Crystal	System	Method	Remark	Mean length of the stretching bonds [Å]	Cartesian force constant between the bond's two atoms (along the bond) [eV/Å²]	Share of the named motion in the band [%]
bare α-quartz SiO2(0001), closed by siloxane bridges	band of the Si-O stretch of O bonded to Hf and Si (mixed with the Hf-O stretch of O bonded to Hf and Si; one mode per cell) at the reacting site after the step Hf(NEtMe)4 → Hf(NEtMe)3* + NEtMe*, 1.4 nm² cell	r2SCAN+rVV10	the product may have lower forms	1.680	13.9	45